Calculated properties

At the TASK level, an O vacancy with added NH near the interface of SiO2 on the polar faces of 4H-SiC (0.7 Å deep in amorphous SiO2 measured from interface 2, SiO2 on the (000-1) C face of 4H-SiC) (remark: one site in one model; one charge is only metastable; its rebonding leaves an atom further out short of a bond; the same calculation in HSE06 missed its lab check) shows a Fermi level above the 4H-SiC VBM at which charge states 0 and -1 have equal formation energy of 3.80 eV and a Fermi level above the 4H-SiC VBM at which charge states 0 and -2 have equal formation energy of 3.23 eV.